{"formula": "UAu2Si2", "sg": "I4/mmm, No. 139", "xc": "HSE06 hybrid DFT", "remark": "doubtful: it includes the strain energy of another functional's geometry", "formation energy [eV atom⁻¹]": -0.51}
{"formula": "Mg4Rh2PtAu", "sg": "R-3m", "xc": "DFT-LDA", "remark": "doubtful: it includes the strain energy of another functional's geometry", "formation energy [eV atom⁻¹]": -0.64}
{"formula": "Pb2SSe", "sg": "P4/mmm, No. 123", "xc": "GGA-PBEsol", "formation energy [eV atom⁻¹]": -0.53}
{"formula": "CsPdO6I", "sg": "P312", "xc": "SevenNet-l3i5 (machine-learned potential)", "formation energy [eV atom⁻¹]": -0.62}
{"formula": "Ca3HfTiO7", "sg": "I4mm", "xc": "r2SCAN meta-GGA", "formation energy [eV atom⁻¹]": -3.45}
{"formula": "HfCr2C2", "sg": "R-3m, No. 166", "xc": "MS-PBEl", "remark": "doubtful: it includes the strain energy of another functional's geometry", "formation energy [eV atom⁻¹]": -0.10}
{"formula": "BaRh3Ni2", "sg": "P6/mmm, No. 191", "xc": "r2SCAN meta-GGA", "formation energy [eV atom⁻¹]": 0.00}
{"formula": "Ta3Nb5N8", "sg": "P-6m2, No. 187", "case": "P-6m2-ordered, unlike-pair fraction 19%", "xc": "GGA-PBEsol", "formation energy [eV atom⁻¹]": -1.37}
{"formula": "BaPdS3", "sg": "P6_3/mmc, No. 194", "xc": "N12", "formation energy [eV atom⁻¹]": -0.81}
{"formula": "YCoMn", "sg": "Pmma, No. 51", "xc": "HSE06 hybrid DFT", "remark": "doubtful: a missing or small moment may come from starting with too little spin, or none", "formation energy [eV atom⁻¹]": 0.90}
{"formula": "Li2Ga2Se3Te", "sg": "C2", "xc": "SevenNet-0 (machine-learned potential)", "formation energy [eV atom⁻¹]": -0.84}
{"formula": "Hg2ZnTe3", "sg": "P-3m1, No. 164", "xc": "HSE06 hybrid DFT", "formation energy [eV atom⁻¹]": -0.12}